Calculated properties

aqueous [Hf(H3SiO4)2(OH)3(H2O)]⁻, octahedral, singlet, ligand bound by 2 O, protonated at O ×6; ligand, in any protonation state: silicate by ωB97M-V/SMD//B3LYP-D4 with no outer waters → WBO_min(Hf–O_ligand) 0.61, max Hf–O(ligand) WBI 0.70, min. Hf–O(hydroxo) Wiberg bond order (WBO) 0.63, largest Hf–O(hydroxo) Wiberg bond index 0.76, Hf–OH2 Wiberg bond index 0.31